Computed values

Task: estimate the PBEsol result for the point defect C$_{\mathrm{N}}$ (site 6 of 6) in trigonal Al$_{2}$GaSc$_{3}$N$_{6}$ (P3m1) (1 out of 18).
Answer: M$_{tot}$ per cell 1 μB and maximum atom-resolved spin moment 0.453 μB

Q: What does PBEsol give for the point defect W$_{\mathrm{Lu}}$ in zircon-type VLuO$_{4}$ (1 out of 6) (remark: doubtful: the moment doesn't fit the electron count, so bands are partly filled on this k-mesh)?
A: The M$_{tot}$ per cell is 0.843 μB and the maximum atom-resolved spin moment is 0.294 μB.

Task: estimate the HSE06 result for the point defect v$_{\mathrm{As}}$[0] (site 2 of 4) in trigonal GaIn$_{5}$P$_{2}$As$_{4}$ (P3m1) (supercell size: 48 atoms).
Answer: M$_{tot}$ per cell 1 μB and maximum atom-resolved spin moment 0.070 μB

Task: estimate the BEEF-vdW result for the point defect As$_{\mathrm{In}}$[0] (site 3 of 7) in rhombohedral In$_{7}$PAs$_{4}$Sb$_{2}$ (R3m) (supercell size: 42 atoms).
Answer: M$_{tot}$ per cell 0.013 μB and maximum atom-resolved spin moment 0.002 μB

Task: estimate the vdW-DF-cx result for the point defect F$_{\mathrm{i}}$[0] in rhombohedral CdSbO$_{3}$ (R3) (supercell size: 30 atoms) (remark: doubtful).
Answer: M$_{tot}$ per cell 0.124 μB and maximum atom-resolved spin moment 0.032 μB

Q: What does r2SCAN+rVV10 give for the point defect v$_{\mathrm{O}}$[0] (site 2 of 3) in monoclinic CoGeO$_{3}$ (C2/c) (supercell size: 40 atoms)?
A: The M$_{tot}$ per cell is 24 μB and the maximum atom-resolved spin moment is 2.653 μB.

Q: What does r2SCAN give for Na substituting for Y in β-Y2Si2O7 (C2/m) (1 in 6)?
A: The M$_{tot}$ per cell is 2 μB and the maximum atom-resolved spin moment is 0.296 μB.

Q: What does vdW-DF-cx give for the point defect Zn$_{\mathrm{Zr}}$ in cubic ZrBaO$_{3}$ (1 out of 8) (remark: doubtful: the moment doesn't fit the electron count, so bands are partly filled on this k-mesh)?
A: The M$_{tot}$ per cell is 1.366 μB and the maximum atom-resolved spin moment is 0.168 μB.

Q: What does rVV10 give for the point defect S$_{\mathrm{O}}$ in tetragonal ReOCl$_{4}$ (I4) (1 out of 5)?
A: The M$_{tot}$ per cell is 4.995 μB and the maximum atom-resolved spin moment is 0.569 μB.

Task: estimate the r2SCAN+rVV10 result for the point defect Cd$_{\mathrm{V}}$ (site 1 of 2) in rhombohedral ZrV$_{2}$MnO$_{6}$ (R3) (1 out of 8).
Answer: M$_{tot}$ per cell 7 μB and maximum atom-resolved spin moment 4.274 μB

Q: What does r2SCAN give for the point defect Cr$_{\mathrm{Hg}}$ in stannite SnHgCu$_{2}$Te$_{4}$ (1 out of 4)?
A: The M$_{tot}$ per cell is 4.028 μB and the maximum atom-resolved spin moment is 3.919 μB.

Task: estimate the r2SCAN result for the point defect B$_{\mathrm{Si}}$ in cubic Cs$_{2}$SiF$_{6}$ (Fm$\bar{3}$m) (1 out of 4).
Answer: M$_{tot}$ per cell 0.999 μB and maximum atom-resolved spin moment 0.158 μB